Computed values

| compound | case | theory | remark | mean size of the quadrupole coupling C_Q of ⁷¹Ga (over all) [MHz] | mean size of the quadrupole coupling C_Q of ⁷¹Ga (over the 20 bonded to 4 O) [MHz] | mean size of the quadrupole coupling C_Q of ⁷¹Ga (over the 4 bonded to 5 O) [MHz] |
|---|---|---|---|---|---|---|
| InGaZnO$_{4}$ (amorphous, low density, 4.75 g/cm³) | 24 Ga atoms, pristine, quenched model 5 | r2SCAN with semicore states | such values missed their lab check; a learned potential made the glass | 18.1 | 19.1 | 13.3 |